Computed values

CoCu (P-6m2), (11-20) surface, 3.7 Å film by DFT (PBE) => work function 4.47 eV
C49 titanium disilicide(001) surface, thickness t = 7.1 Å by DFT (PBEsol) => work function 4.48 eV [measured: TiSi2 (Fddd): work function 3.95 eV]
fcc palladium(001) surface, thickness t = 9.8 Å by rVV10 => work function 5.37 eV [measured: Pd (Fm-3m): work function 4.99 eV (Richardson value, thermionic emission)]
delta-titanium nitride(110) surface, thickness t = 8.9 Å by DFT (PBEsol) => work function 3.13 eV [measured: TiN (Fm-3m): work function 4.7 eV]
TiGaSb (Fdd2), (100) surface, 5.3 Å film by DFT (PBEsol) => work function 4.46 eV
NbAs (I41md), (100) surface, 5.2 Å film by DFT (PBEsol) => work function 4.49 eV
fcc tin(001) surface, thickness t = 9.5 Å by DFT (PBEsol) (remark: doubtful) => work function 4.16 eV [measured: Sn (β (white), I41/amd): work function 4.42 eV (photoelectric)]
NbSiAs (P4/nmm), (100) surface, 5.3 Å film by DFT (PBE) => work function 4.51 eV
SrBa(010) surface (Cmmm, No. 65), thickness t = 6.7 Å by DFT (PBEsol) => work function 2.51 eV
Ti3ZrTe4P2, neutral Va(Ti) defect (site 3 of 3) in a sheet, 20-atom supercell by DFT (PBE) (remark: doubtful) => work function 4.85 eV
CuCa2O2Br2, 2D form by PBE+D4 => work function 5.27 eV
Ti2TaW3 (P3m1), (11-20) surface, 4.5 Å film by DFT (PBEsol) => work function 4.60 eV
Pb2Pd(101) surface (I4/mcm, No. 140), thickness t = 9.1 Å by DFT (PBE) => work function 3.89 eV
Ti2CN(110) surface (P4/mmm, No. 123), thickness t = 6.4 Å by DFT (PBE) => work function 3.50 eV
ReHfS2Te2(110) surface (Imm2, No. 44), thickness t = 15.8 Å by WC => work function 4.65 eV
gamma-TiCu (P4/nmm), (110) surface, 6.6 Å film by DFT (PBE) => work function 4.25 eV